First-principles data

Task: estimate the DFT-LDA result for YAlS₃ (Pm3̄m) (at 2.5 GPa) (remark: doubtful).
Answer: DOS within ~0.2 eV of E_F 0.128 states/eV per atom